{"compound": "HCOOH* → HCOO* + H* on Ru(0001) at a MeCp precoverage of 1.9 nm⁻²", "system": "1.59 nm² cell", "method": "rev-vdW-DF2", "d_TS(O-H), breaking bond [Å]": 1.33, "TS imaginary mode frequency with a frozen slab (absolute value) [cm^-1]": 1044, "total net Bader charge of the adsorbed species in the TS geometry [e]": -0.42, "ΔE_ZPE‡ for the forward reaction [eV]": -0.16}
{"compound": "reaction HCOOH* + F* → HCOO* + HF* on Ir(211) precovered with 12.8 F per nm²", "system": "1.09 nm² cell", "method": "rev-vdW-DF2", "remark": "the layer rearranges into a higher form than its reference, and a lower one may exist", "d_TS(O-H), breaking bond [Å]": 2.06, "H–F distance in the transition state, forming bond [Å]": 0.97, "TS imaginary mode frequency with a frozen slab (absolute value) [cm^-1]": 375, "total net Bader charge of the adsorbed species in the TS geometry [e]": -0.27, "ΔE_ZPE‡ for the forward reaction [eV]": -0.08}
{"compound": "the reaction CH3OH* → CH3O* + H* on Mo(110) precovered with 6.2 I per nm²", "system": "1.12 nm² cell", "method": "rev-vdW-DF2", "d_TS(O-H), breaking bond [Å]": 1.18, "TS imaginary mode frequency with a frozen slab (absolute value) [cm^-1]": 1037, "total net Bader charge of the adsorbed species in the TS geometry [e]": -0.37, "ΔE_ZPE‡ for the forward reaction [eV]": -0.18}
{"compound": "surface step CH3OH* + Br* → CH3O* + HBr* on the (110) face of tungsten", "method": "rev-vdW-DF2", "d_TS(O-H), breaking bond [Å]": 2.71, "H–Br distance in the transition state, forming bond [Å]": 1.50, "TS imaginary mode frequency with a frozen slab (absolute value) [cm^-1]": 26, "total net Bader charge of the adsorbed species in the TS geometry [e]": -0.71, "ΔE_ZPE‡ for the forward reaction [eV]": -0.16}
{"compound": "reaction CH3OH* + F* → CH3O* + HF* on Rh(111) precovered with 9.9 F per nm²", "system": "1.01 nm² cell", "method": "rev-vdW-DF2", "d_TS(O-H), breaking bond [Å]": 1.92, "H–F distance in the transition state, forming bond [Å]": 0.97, "TS imaginary mode frequency with a frozen slab (absolute value) [cm^-1]": 609, "total net Bader charge of the adsorbed species in the TS geometry [e]": -0.14, "ΔE_ZPE‡ for the forward reaction [eV]": -0.09}
{"compound": "reaction OH* → H* + O* on Ru/Si-terminated CsCl-type RuSi(110) precovered with 12.3 Si per nm²", "system": "0.97 nm² cell", "method": "rev-vdW-DF2", "d_TS(O-H), breaking bond [Å]": 1.25, "TS imaginary mode frequency with a frozen slab (absolute value) [cm^-1]": 1446, "total net Bader charge of the adsorbed species in the TS geometry [e]": -1.23, "ΔE_ZPE‡ for the forward reaction [eV]": -0.16}